{"formula": "Ba₂CaAl₂As₄", "sg": "C2/m, monoclinic", "case": "Al antisite on the Ca site", "xc": "r2SCAN+rVV10 with HSE06 band edges", "transition level above valence band (+1/0) [eV]": 0.82, "transition level below conduction band (+1/0) [eV]": 0.02}
{"formula": "SrCaSn", "sg": "Pnma, orthorhombic", "case": "Sn self-interstitial", "xc": "r2SCAN with HSE06 band edges", "unpaired electrons (charge +2)": 0.00, "unpaired electrons (charge +1)": 1, "unpaired electrons (charge 0)": 0.00, "unpaired electrons (charge -1)": 1, "unpaired electrons (charge -2)": 0.00}
{"formula": "T-YTaO4", "sg": "I41/a", "case": "Y on Ta's site, in the growth that favours it most", "xc": "r2SCAN with HSE06 band edges", "remark": "further charges may be stable", "formation energy with Fermi level in mid gap [eV]": -0.52}
{"formula": "LaAgOTe", "sg": "P4/nmm", "case": "La vacancy", "xc": "HSE06", "transition level above valence band (0/-1) [eV]": 0.03, "transition level below conduction band (0/-1) [eV]": 2.37, "transition level above valence band (-1/-2) [eV]": 0.10, "transition level below conduction band (-1/-2) [eV]": 2.30, "transition level above valence band (-2/-3) [eV]": 0.23, "transition level below conduction band (-2/-3) [eV]": 2.17}
{"formula": "Ba2Si3O8", "sg": "P21/c", "case": "(100) surface, ending in O over Ba", "xc": "r²SCAN", "filled surface states above valence top [eV]": 0.67, "empty surface states below conduction bottom [eV]": 0.15, "tensile surface stress averaged over directions [N/m]": 0.3}
{"formula": "bixbyite In₂O₃", "sg": "Ia3̄, cubic", "case": "In-site Zn adjacent to a F interstitial", "xc": "HSE06", "remark": "Zn_In–F_i(0) can rearrange into a lower defect; the host may rearrange around Zn_In–F_i(0); Zn_In–F_i can rearrange into a lower defect; F_i can rearrange into a lower defect", "binding energy (positive if they attract) (between neutral defects) [eV]": 0.51}
{"formula": "CuAlTeSe", "sg": "Cc, monoclinic", "case": "(111̄) surface, terminated by Cu over Se, from the bulk band edges", "xc": "HSE06", "electron affinity [eV]": 3.43}
{"formula": "NbS₃", "sg": "P2₁/c, monoclinic", "case": "S-site P, Wyckoff site 4e at 0.13, 0.07, 0.92, growth conditions giving the lowest defect formation energy", "xc": "r2SCAN+rVV10 with HSE06 band edges", "formation energy with Fermi level at valence band top (charge +1) [eV]": 0.67, "formation energy with Fermi level at valence band top (charge 0) [eV]": 1.18, "formation energy with Fermi level at valence band top (charge -1) [eV]": 2.11}
{"formula": "LaMnSi₂", "sg": "Cmcm, orthorhombic", "case": "isolated As solute atom", "xc": "r²SCAN", "remark": "it replaces Si; with a chemical potential of -0.33 eV for the replaced atom", "heat of solution from its element [eV]": -0.80}
{"formula": "Ti₃Rh₅", "sg": "Pbam, orthorhombic", "case": "(100) surface, terminated by Rh over Ti", "xc": "r²SCAN", "surface energy [J/m2]": 2.56}
{"formula": "HfNTe", "sg": "Pmmn, orthorhombic", "xc": "r2SCAN+rVV10", "exfoliation energy [meV/Å²]": 17.6, "exfoliation energy [meV/atom]": 41, "layer states at Fermi level [per eV per atom]": 0.26, "layer work function [eV]": 5.74, "layer thickness between outermost nuclei [Å]": 6.75}
{"formula": "In₂Se₅", "sg": "I4/m, tetragonal", "case": "(101) surface, terminated by Se over In, Se and Se", "xc": "r2SCAN+rVV10", "tensile surface stress averaged over directions [N/m]": -0.3}
{"formula": "Tl₂PdSe₂", "sg": "Pbam, orthorhombic", "case": "(010) surface, terminated by Tl over Se", "xc": "r2SCAN+rVV10", "outer atoms move out from slab middle (Tl) [Å]": -0.12}
{"formula": "Sr₂Mo₀.₇₅Ru₀.₂₅O₄", "sg": "I4/mmm, tetragonal", "case": "disordered solid solution", "xc": "HSE06", "remark": "One of its two starts of the spins gave no result, and may have been far lower, so its energies are only upper limits", "calculated band gap [eV]": 0.86}
{"formula": "TiO₂", "sg": "I4₁/amd, tetragonal", "case": "vacancy-assisted diffusion of substitutional In on Ti sites, anatase, 5- charge state", "xc": "r²SCAN", "remark": "The guest and the vacancy have formal charges of one sign, so they may repel, and be kept together only by the definition", "migration barrier (along [0 1 0]) [eV]": 2.11, "top of the highest hop in which the guest moves [eV]": 1.95, "upper bound on the migration barrier (in all three dimensions) [eV]": 2.39}
{"formula": "La₃ONS₂", "sg": "C2/m, monoclinic", "case": "La-site Zr, site multiplicity 4, Wyckoff letter i, coordinates 0.39, 0, 0.05", "xc": "r2SCAN with HSE06 band edges", "transition level below conduction band (+1/0) [eV]": 0.04}